Calculated properties

According to RPBE, Au at the Σ3 (111)[1-10] symmetric tilt grain boundary of bcc Mo (0.69 nm² per solute atom) (remark: the same calculation in r2SCAN missed its lab check) has a segregation energy at the preferred site with respect to the substitutional position in bulk Mo (negative = exothermic) of -1.41 eV.